* MnAs4 (space group C2/m, #12): r²SCAN partial DOS of Mn 3d states at EF per eV and Mn atom 0.51, partial DOS of As 4s states at EF per eV and As atom 0.035, partial DOS of As 4p states at EF per eV and As atom 0.25
* C15H10ClN3O5 (space group P-1, #2): r2SCAN+rVV10 avg. Bader charge (C) 0.30 e, avg. Bader charge (H) 0.15 e, avg. Bader charge (O) -0.89 e, avg. Bader charge (N) -0.43 e, avg. Bader charge (Cl) -0.21 e
* inverse spinel zinc orthostannate (space group Imma, #74): r²SCAN average QTAIM atomic volume of Zn 9.9 Å3, average QTAIM atomic volume of Sn 9.8 Å3, average QTAIM atomic volume of O 12.8 Å3
* Pu2RuPb (space group P4/mmm): r²SCAN partial DOS of Pu 6d states at EF per eV and Pu atom 0.23, partial DOS of Pu 5f states at EF per eV and Pu atom 1.34, partial DOS of Ru 4d states at EF per eV and Ru atom 0.32, partial DOS of Pb 6s states at EF per eV and Pb atom 0.042, partial DOS of Pb 6p states at EF per eV and Pb atom 0.33
* Ni3Ga (space group Pm-3m): r²SCAN volume 11 Å^3/atom
* YNiPd2Ga4 (space group R-3m, #166): r²SCAN average QTAIM atomic volume of Y 16.5 Å3, average QTAIM atomic volume of Ni 12.6 Å3, average QTAIM atomic volume of Pd 19.8 Å3, average QTAIM atomic volume of Ga 15.5 Å3
* chervetite (lead pyrovanadate): r²SCAN average QTAIM atomic volume of Pb 21.1 Å3, average QTAIM atomic volume of V 7.6 Å3, average QTAIM atomic volume of O 15.4 Å3
* La4Rh3 (space group I-43d, #220): r²SCAN (remark: metallic, and in good metals electrons carry most of the heat) K/μ 3.51, longitudinal speed of sound 3.26 km s⁻¹, S-wave velocity VS 1.48 km s⁻¹, vm 1.67 km s⁻¹, T_Debye 168 K, lower limit of lattice thermal conductivity 0.39 W/mK
* Be3(PO4)2 (beryllium phosphate) (space group C2/c, #15): r2SCAN shifted to the HSE06 gap refractive index n (λ → ∞) 1.60, electronic contribution to the dielectric constant 2.56, refractive index at 589 nm 1.61, long-wavelength birefringence 0.020, birefringence at 589 nm 0.021, Abbe number Vd 100
* Co2RhIr9 (space group P4/mmm, #123): r²SCAN plasma energy 4.35 eV, Fermi velocity vF (rms) 3.32 ×10⁵ m/s, ρλ 9.71 ×10⁻¹⁶ Ω m², ωp,min 4.03 eV, maximum plasma energy ħω_p 4.49 eV, ρλ product along the best axis 9.27 ×10⁻¹⁶ Ω m²
* BiZnF5 (space group C2/c, #15): r2SCAN shifted to the HSE06 gap refractive index n (λ → ∞) 1.61, electronic contribution to the dielectric constant 2.60, refractive index at 589 nm 1.63, long-wavelength birefringence 0.025, birefringence at 589 nm 0.024, Abbe number Vd 37
* Ba4Zr3TiO12 (space group P4/mmm, #123): r²SCAN number of 5p electrons per barium atom in filled states 5.9, occupied Ba 5p band center relative to the valence band maximum -10.52 eV, number of 4d electrons per zirconium atom in filled states 1.8, occupied Zr 4d band center relative to the valence band maximum -2.84 eV, number of 3d electrons per titanium atom in filled states 2.0, occupied Ti 3d band center relative to the valence band maximum -2.66 eV